the reaction SiH2F2* → SiHF2* + H* on Ir(111); harmonic transition-state theory on optB88-vdW//rev-vdW-DF2 (remark: the same calculation in rev-vdW-DF2 missed its lab check on barriers; it probably has a faster way to split; no saddle, as the path falls straight to the products; a reactant or product has no intact minimum); log10 of the reverse rate constant in s⁻¹ at 300 °C, per site at unit coverages: 7.6
*Ta(CH₃)₃Cl₂ + *AlH₃ → *Ta(CH₃)₃Cl + *AlH₃Cl on Al-terminated Al₃Ta(110); harmonic transition-state theory on rev-vdW-DF2 (remark: this method missed its lab check on barriers; a lower path, on which other bonds change too, may exist); log10 of the reverse rate constant in s⁻¹ at 300 °C, per site at unit coverages: -8.5
reaction of surface-bound NH₃ with one oxygen adatom that leaves NH₂ and OH adsorbed on the Mo/N-terminated (001) face of beta-phase Mo₂N; harmonic transition-state theory on r2SCAN+rVV10//rev-vdW-DF2 (remark: the same calculation in rev-vdW-DF2 missed its lab check on barriers); log10 of the reverse rate constant in s⁻¹ at 300 °C, per site at unit coverages: 12.7
the reaction AlI2* + CuI* → AlI3* + Cu* on Al-terminated θ-CuAl2(001); harmonic transition-state theory on rev-vdW-DF2 (remark: this method missed its lab check on barriers; the surface itself rearranges; the saddle is only one stage's, and another may be higher; DFT didn't follow the whole path); log10 of the reverse rate constant in s⁻¹ at 300 °C, per site at unit coverages: 11.0
O₂* dissociation to 2 O* on C₂H₅/Ru(0001) at a coverage of 2.9 C₂H₅/nm², 1.02 nm² surface supercell; harmonic transition-state theory on rev-vdW-DF2 (remark: this method missed its lab check on clean surfaces' barriers; the layer rearranges into a higher form than its reference, and a lower one may exist; the search may have missed a lower arrangement of the layer; no saddle, as the path falls straight to the products); log10 of the reverse rate constant in s⁻¹ at 300 °C, per site at unit coverages: -21.1
AlHCl₂* dissociation to AlHCl* + Cl* at the (111) surface of rhodium; harmonic transition-state theory on rev-vdW-DF2 (remark: this method missed its lab check on barriers; a bond is so stretched that an adsorbate may be little more than its pieces); log10 of the reverse rate constant in s⁻¹ at 300 °C, per site at unit coverages: 9.4
the reaction SiFN(CH3)2* → SiN(CH3)2* + F* on Ni/Si-terminated NiSi(111); harmonic transition-state theory on optB88-vdW//rev-vdW-DF2 (remark: the same calculation in rev-vdW-DF2 missed its lab check on barriers); log10 of the reverse rate constant in s⁻¹ at 300 °C, per site at unit coverages: 4.2
the reaction SiClI2* → SiClI* + I* on Si-terminated MnP-type RhSi(011) (axes b < a < c); harmonic transition-state theory on optB88-vdW//rev-vdW-DF2 (remark: the same calculation in rev-vdW-DF2 missed its lab check on barriers; no saddle, as the path falls straight to the products; a reactant or product has no intact minimum); log10 of the reverse rate constant in s⁻¹ at 300 °C, per site at unit coverages: 8.1
dissociation of adsorbed SiI₃OCH₃ into SiI₂OCH₃* and I* on Si-terminated TaSi₂(101̄2); harmonic transition-state theory on RPBE//rev-vdW-DF2 (remark: the surface itself rearranges); log10 of the reverse rate constant in s⁻¹ at 300 °C, per site at unit coverages: 0.4
decomposition of adsorbed Al(CH₃CH(CH₂)CH₃)(acac) to adsorbed Al(acac) and CH₃CH(CH₂)CH₃ fragments on CoAl(110) with Al/Co termination, acac: acetylacetonate; harmonic transition-state theory on optB88-vdW//rev-vdW-DF2 (remark: the same calculation in rev-vdW-DF2 missed its lab check on barriers; an earlier saddle may be higher); log10 of the reverse rate constant in s⁻¹ at 300 °C, per site at unit coverages: 8.7
the reaction WCl5* + Si* → WCl4* + SiCl* on W(110); harmonic transition-state theory on r2SCAN+rVV10//rev-vdW-DF2 (remark: the same calculation in rev-vdW-DF2 missed its lab check on barriers; only an estimate, as no saddle converged); log10 of the reverse rate constant in s⁻¹ at 300 °C, per site at unit coverages: 3.2
SiH₃CH₃* dissociation to SiH₂CH₃* + H* at the (111) surface of copper; harmonic transition-state theory on RPBE//rev-vdW-DF2; log10 of the reverse rate constant in s⁻¹ at 300 °C, per site at unit coverages: 9.3; log10 of the reactive uptake coefficient per gas-surface collision at T = 300 °C: -6.6